Calculated properties

NbSiC2 (P3m1)
functional: r2SCAN
remark: doubtful: it includes the strain energy of another functional's geometry
ΔH_f: 0.04 eV/atom

MoWTe4 (P-3m1), (0001) biaxial strain, ε = -1.6%
functional: rev-vdW-DF2
strain perpendicular to the (0001) plane: 0.822 %

α-quartz BeF2
functional: PBE
ε_s: 3.4

ZnMg2O3 (P-3m1), (0001) biaxial strain, ε = +1.2%
functional: PBE0@PBE
computed minimum direct band gap: 5.500 eV

SnNaCsN2 (P-4m2)
functional: PBEsol
V/N: 21.5 Å^3/atom

Hf3CN2 (P-3m1)
functional: PBE
V/N: 12.0 Å^3/atom

Ga2EuAs2 (P2/m)
functional: PBE+U
ΔH_f: -0.65 eV/atom

Sn5C3 (P-43m)
functional: PET-MAD-S 1.6 (machine-learned potential)
remark: without LO-TO splitting
highest Γ-point phonon frequency: 502 cm⁻¹